Computed values

scheelite HfGeO4 | r2SCAN | elastic stiffness c66 112 GPa
hexagonal WB4 [P63/mmc] | r2SCAN | elastic stiffness c66 235 GPa
langasite-type Ca3Ga3TaSi2O14 | r2SCAN | elastic stiffness c66 41.0 GPa; vs experiment: C66 44.2 GPa (langasite type, single crystal, 298 K, resonance-antiresonance)
cubic Bi12SiO20 [I23] | r2SCAN | elastic stiffness c66 22.8 GPa